Compound; Space group; observed; Method; Result
NaAgO2; C2/m; -; r²SCAN; "density 5.20 g/cm³; energy above competing phases 25 meV/atom"
Ba₃In₂Sn₂; Pmma; -; r²SCAN; "density 5.41 g/cm³; energy above competing phases 23 meV/atom; cohesive energy 3.23 eV/atom; states at Fermi level 0.30 per eV per atom"
Zn2Co3FeO8; R-3m; -; r2SCAN+U; "density 5.98 g/cm³; energy above competing phases 19 meV/atom"
CeTiGe; P4/nmm; -; PBE; "density 6.57 g/cm³; energy above competing phases 14 meV/atom; cohesive energy 5.04 eV/atom; states at Fermi level 1.91 per eV per atom"
Na₃SbO₃; P-3; -; PBE; "density 3.10 g/cm³; energy above competing phases 88 meV/atom; cohesive energy 3.64 eV/atom"
VMoF6; Fm-3m; -; r²SCAN; "density 3.45 g/cm³; energy above competing phases 32 meV/atom; cohesive energy 4.86 eV/atom"
Cr₂VF₆; C2; -; PBE+U; density 3.70 g/cm³
NaRe₂ON₃; Pm; -; r²SCAN; "density 8.94 g/cm³; energy above competing phases -38 meV/atom; cohesive energy 5.41 eV/atom"
PdBi; P-43m; PdBi (sobolevskite, P63/mmc): density = 11.88 g/cm³ (X-ray density); r²SCAN; "density 11.75 g/cm³; cohesive energy 3.34 eV/atom; states at Fermi level 0.555 per eV per atom"
Pb2OF2; P42/nmc; density = 8.16 g/cm³ (single crystal, measured density); r2SCAN+rVV10; "density 8.35 g/cm³; energy above competing phases -1 meV/atom; cohesive energy 4.23 eV/atom"
ThCr2Si2-type GdIr₂Si₂; -; -; r²SCAN; "density 11.99 g/cm³; energy above competing phases -116 meV/atom; cohesive energy 6.67 eV/atom; states at Fermi level 0.25 per eV per atom"
ThCoSi; Immm; -; PBE; "density 9.16 g/cm³; energy above competing phases 77 meV/atom; cohesive energy 5.92 eV/atom; states at Fermi level 0.94 per eV per atom"